DFT results

| Crystal | Symmetry | Theory | Result |
|---|---|---|---|
| monoclinic La$_2$Sn$_5$ | P2/m | DFT-r2SCAN | DOS within ~0.4 eV of E$_F$ 0.458 states/eV per atom |
| orthorhombic H$_2$MnOCl$_2$ | Pnma | HSE12 | maximum local spin moment 4.613 μB |